DFT results

DFT-HSE06 predicts that SrGe2O in P63mc has a theoretical E_gap of 1.3 eV.

DFT-r2SCAN gives Pb2GeF6 in P31m a crystallographic density Dx of 6.92 g cm⁻³, an energy above the convex hull of competing phases of 73 meV per atom and an energy of cohesion of 4.04 eV atom⁻¹.

r²SCAN with spin-orbit coupling gives TlPb3S3F in R3m a r2SCAN Rashba coefficient αR at the valence band maximum of 1.02 eV Å and a r2SCAN VBM valley splitting of 0.000 meV.

r²SCAN+rVV10 gives Ta3RhH in P42/mmc a theoretical E_gap of 0.0 eV.

DFT-r2SCAN predicts that Na5(HPO4)(PO4) in Pmn21 has a high-frequency dielectric constant ε∞ of 2.14, a lowest optical phonon frequency ω_opt(Γ) of 34 cm⁻¹, a highest phonon frequency at Γ with the non-analytical term correction of 3470 cm⁻¹ and a mean wavenumber of the polar vibrational modes of 110 cm⁻¹.

PBEsol, harmonic predicts that C49 hafnium digermanide (element: Ge) has a softest optical mode frequency at q = 0 in GGA-PBEsol (negative if unstable) of 80 cm⁻¹, a PBEsol wavenumber of the highest mode at q = 0 with no LO-TO correction of 241 cm⁻¹, a min ωph(q) over cell-doubling q (PBEsol, < 0 if imaginary) of 52 cm⁻¹, a PBEsol minimum phonon frequency ω_min (negative if imaginary, otherwise set to 0) of 0 cm⁻¹, a PBEsol highest phonon frequency ω_max of 245 cm⁻¹ and an average phonon frequency (PBEsol) of 155 cm⁻¹.

r²SCAN+rVV10 predicts that SrIrAs in Pnma has a net spin moment of 0.0 μB/atom.

DFT-r2SCAN predicts that NaMo2S4 in Pnnm (remark: the magnetic order is undecided) has a net spin moment of 0.0 μB/atom.

r²SCAN+rVV10 gives Ba2MgCd2As4 in C2/m a crystallographic density Dx of 5.68 g cm⁻³ and an energy of cohesion of 3.17 eV atom⁻¹.

DFT-r2SCAN predicts that YZnGe in P63/mmc has a crystallographic density Dx of 6.24 g cm⁻³, an energy above the convex hull of competing phases of -68 meV per atom, an energy of cohesion of 3.93 eV atom⁻¹ and a density of states at the Fermi energy of 0.18 per eV per atom.

r²SCAN+rVV10 gives Li10AuN3 in P-6m2 an electron density-of-states effective mass of 0.30 mₑ, an effective electron mass mn* in the direction of lowest mass of 0.09 mₑ, an electron effective mass in the heaviest direction of 0.62 mₑ, an energy separation to the next conduction band at the CBM of 1.26 eV, a DOS effective mass md* for holes of 3.95 mₑ and a smallest principal effective mass of holes of 1.26 mₑ.

phonons alone in r²SCAN, at 300 K predicts that HfSiSe (hafnium silicon selenide) in P4/nmm has an electron λ_mfp (300 K, r2SCAN) of 21.8 nm.